Calculations on Cd3Mg3S5Te (No. 156) with GGA-PBEsol yield a cell volume per atom of 25.0 Å^3/atom.